Calculated properties

compound & system & theory & remark & smallest-magnitude principal value of the ⁹³Nb hyperfine tensor [MHz] & ⁹³Nb principal hyperfine coupling constant of intermediate magnitude [MHz] & largest-magnitude ⁹³Nb A-tensor eigenvalue [MHz] & core-polarisation (CP) term in the isotropic HFCC of niobium-93 [MHz] \\
\hline
monoclinic HfO$_{2}$ & (Nb$_{Hf}$ + Sn$_{Hf}$) complex, charge -2, spin 1/2, about C1 symmetry, nucleus: Nb with 7 O at 1.95 to 2.28 Å, part of the defect and with the most spin & hybrid DFT (HSE06) & transition-metal guests' couplings missed their lab check; much of the isotropic part may be the PAW potential's error; the PAW potential put a test molecule's isotropic part far off; the orbital term is left out, and may be large & -133 & -198 & -472 & -48.5 \\